{"compound": "NiZnAl4", "space_group": "I422", "method": "DFT (PBEsol)", "density of states within about 0.4 eV of the Fermi level [states/eV per atom]": 0.343}
{"compound": "Ti4NbZr2HfSi8", "space_group": "Pmm2", "method": "r2SCAN meta-GGA", "density of states within about 0.4 eV of the Fermi level [states/eV per atom]": 0.516}
{"compound": "LaSb2As3", "space_group": "P-6m2", "system": "neutral antimony vacancy (VSb), calculated in a cell of 24 atoms", "method": "r2SCAN meta-GGA", "density of states within about 0.4 eV of the Fermi level [states/eV per atom]": 0.364}
{"compound": "VBiS4", "space_group": "P-6m2", "method": "r2SCAN+rVV10", "density of states within about 0.4 eV of the Fermi level [states/eV per atom]": 0.531, "spin polarisation near the Fermi level [%]": 16.26, "largest spin moment on one atom [μB]": 1.169}
{"compound": "NiCo2Fe3", "space_group": "P4/mmm", "method": "DFT (PBEsol)", "density of states within about 0.4 eV of the Fermi level [states/eV per atom]": 1.052, "spin polarisation near the Fermi level [%]": -69.94, "largest spin moment on one atom [μB]": 2.705}
{"compound": "WNbSi4", "space_group": "C2/m", "system": "neutral W-on-Nb antisite, 36-atom cell", "method": "r2SCAN meta-GGA", "density of states within about 0.4 eV of the Fermi level [states/eV per atom]": 0.245}
{"compound": "AgPdMg2", "space_group": "P4/mmm", "system": "lead atom occupying a silver lattice site (PbAg), substitution level 1/8", "method": "r2SCAN meta-GGA", "density of states within about 0.4 eV of the Fermi level [states/eV per atom]": 0.303}
{"compound": "Al5Zn2", "space_group": "C2/m", "method": "PBE+D3", "density of states within about 0.4 eV of the Fermi level [states/eV per atom]": 0.355}
{"compound": "Zn2MgAs2P4", "space_group": "P-42m", "system": "neutral antisite arsenic on the magnesium sublattice (AsMg), calculated in a cell of 36 atoms", "method": "DFT-LDA", "density of states within about 0.4 eV of the Fermi level [states/eV per atom]": 0.294}
{"compound": "ordered Zr0.25Ti0.75Si", "space_group": "Cmc2_1", "system": "aluminum atom occupying a silicon lattice site (AlSi) (site 3 of 3), substitution level 1/16", "method": "AM05", "density of states within about 0.4 eV of the Fermi level [states/eV per atom]": 0.425}
{"compound": "TaMoS2Te2", "space_group": "P3m1", "system": "Bi substituting for Te (next to 3 Mo), 25% Bi", "method": "DFT-LDA", "remark": "doubtful", "density of states within about 0.4 eV of the Fermi level [states/eV per atom]": 0.611}
{"compound": "TaNb3O8", "space_group": "Cmmm", "system": "neutral Nb vacancy (site 2 of 2), 24-atom cell", "method": "r2SCAN meta-GGA", "density of states within about 0.4 eV of the Fermi level [states/eV per atom]": 0.215}
{"compound": "WN (tungsten mononitride)", "space_group": "P6_3mc", "system": "(10-10)-oriented surface, film thickness 7.5 Å", "method": "WC", "density of states within about 0.4 eV of the Fermi level [states/eV per atom]": 0.580}
{"compound": "Co3NiGeSi3", "space_group": "R3", "system": "neutral Si vacancy, 32-atom cell", "method": "DFT (PBEsol)", "density of states within about 0.4 eV of the Fermi level [states/eV per atom]": 0.375}
{"compound": "CuAl2", "space_group": "P-3m1", "method": "DFT-LDA", "density of states within about 0.4 eV of the Fermi level [states/eV per atom]": 0.264}
{"compound": "WNbS2Te2", "space_group": "P-6m2", "method": "LDA (VWN)", "density of states within about 0.4 eV of the Fermi level [states/eV per atom]": 0.521}
{"compound": "HfSTe", "system": "atomically thin sheet", "method": "RPBE", "remark": "doubtful", "density of states within about 0.4 eV of the Fermi level [states/eV per atom]": 0.183}
{"compound": "C54 titanium digermanide", "space_group": "Fddd", "system": "neutral titanium vacancy (VTi), calculated in a cell of 36 atoms", "method": "r2SCAN+D3(BJ)-ATM", "density of states within about 0.4 eV of the Fermi level [states/eV per atom]": 0.423}
{"compound": "In3NAs2", "space_group": "P3m1", "system": "neutral N-on-As antisite (site 2 of 2), 24-atom cell", "method": "DFT (PBE)", "density of states within about 0.4 eV of the Fermi level [states/eV per atom]": 0.141}
{"compound": "rock-salt tin monoarsenide", "method": "DFT (PBEsol)", "density of states within about 0.4 eV of the Fermi level [states/eV per atom]": 0.354}
{"compound": "Bi2Te3-type indium sesquitelluride", "system": "bismuth atom occupying a tellurium lattice site (BiTe) (6-fold site), Bi doping level: 4.76%", "method": "PBE+D3(BJ)", "density of states within about 0.4 eV of the Fermi level [states/eV per atom]": 0.371}
{"compound": "ZnAgMg2", "space_group": "Fm-3m", "system": "copper atom occupying a silver lattice site (CuAg), substitution level 1/8", "method": "DFT (PBEsol)", "density of states within about 0.4 eV of the Fermi level [states/eV per atom]": 0.284}
{"compound": "PtTaS2Se2", "space_group": "P-3m1", "system": "neutral tantalum vacancy (VTa), calculated in a cell of 24 atoms", "method": "PBE+D3(BJ)", "density of states within about 0.4 eV of the Fermi level [states/eV per atom]": 0.322}
{"compound": "Mg2Au3", "space_group": "P-3m1", "system": "neutral antisite gold on the magnesium sublattice (AuMg), calculated in a cell of 30 atoms", "method": "MS2", "density of states within about 0.4 eV of the Fermi level [states/eV per atom]": 0.315}
{"compound": "ordered Sn0.125Ge0.625Si0.25", "space_group": "P3m1", "method": "DFT (PBE)", "density of states within about 0.4 eV of the Fermi level [states/eV per atom]": 0.083}
{"compound": "hexagonal hafnium diboride", "method": "DFT (PBE)", "density of states within about 0.4 eV of the Fermi level [states/eV per atom]": 0.090}
{"compound": "TiHf7C4N4", "space_group": "Pmm2", "system": "molybdenum atom occupying a hafnium lattice site (MoHf) (site 5 of 5), substitution level 1/14", "method": "WC", "density of states within about 0.4 eV of the Fermi level [states/eV per atom]": 0.256}
{"compound": "W2NbCN2", "space_group": "P-6m2", "system": "biaxially strained by -2.4% in the ordered crystal's own (0001) plane", "method": "DFT-LDA", "density of states within about 0.4 eV of the Fermi level [states/eV per atom]": 0.268}
{"compound": "ordered Hf0.6Zr0.4N", "space_group": "R-3m", "system": "oxygen atom occupying a nitrogen lattice site (ON) (next to 6 Hf), O doping level: 20%", "method": "DFT (PBE)", "density of states within about 0.4 eV of the Fermi level [states/eV per atom]": 0.343}
{"compound": "NbTa2Si6", "space_group": "C222", "method": "r2SCAN meta-GGA", "density of states within about 0.4 eV of the Fermi level [states/eV per atom]": 0.287}
{"compound": "VTaN2", "space_group": "P-6", "system": "antimony atom occupying a tantalum lattice site (Sb_{Ta}) (site 2 of 3), Sb doping level: 16.7%", "method": "DFT (PBEsol)", "density of states within about 0.4 eV of the Fermi level [states/eV per atom]": 0.263}
{"compound": "CaN2", "space_group": "I4/mmm", "method": "DFT (PBEsol)", "density of states within about 0.4 eV of the Fermi level [states/eV per atom]": 0.443}